DFT results

formula; space group; functional; VB1–VB2 splitting [eV]
C14H8N6O4Pb; P21212; r²SCAN+rVV10; 0.00
Li1 N1 Sr2 Te1; P4/mmm; r²SCAN; 0.00
C8H5F; P21/c; r²SCAN+rVV10; 0.00
Sr5Ta4O15 (strontium tantalum oxide); P-3m1; r²SCAN; 0.12
Li2HfO3; C2/c; r²SCAN; 0.07
KP; P212121; r²SCAN+rVV10; 0.00
C9H7Cl2NO; P-1; r²SCAN+rVV10; 0.16
C16H20N10O4S2Zn; P-1; r²SCAN+rVV10; 0.00
antifluorite potassium hexachloroplatinate; Fm-3m; r²SCAN+rVV10; 0.00
NaAu2F7 (sodium gold fluoride); C2/c; r²SCAN; 0.00
C8H20N2O2Sn; Aea2; r²SCAN+rVV10; 0.14
C14H18Br2I2N2; P-1; r²SCAN+rVV10; 0.04
K4Pm3AcO8 (potassium promethium actinium oxide); R-3m; r²SCAN; 0.00
NaYZnCl6 (sodium yttrium zinc chloride); P-31c; r²SCAN+rVV10; 0.00
Ba4 Br4 Ge1; C2/m; r²SCAN+rVV10; 0.17
C12H11N5O; P21; r²SCAN+rVV10; 0.00
Pr2ScRhO6 (praseodymium scandium rhodium oxide); P21/c; r²SCAN; 0.00
AgInTeS; Cc; r²SCAN+rVV10; 0.13
Fr2AgInBr6 (francium silver indium bromide); Fm-3m; r²SCAN+rVV10; 0.00
C10H12N2OS2; P-1; r²SCAN+rVV10; 0.06
RaWN3 (radium tungsten nitride); C2/m; r²SCAN; 0.28
C20H12Cl4N2O2; P-1; r²SCAN+rVV10; 0.00
FrLi2I3 (francium lithium iodide); P-4m2; r²SCAN+rVV10; 0.00
MgAu2F8 (magnesium gold fluoride); P21/c; r²SCAN; 0.00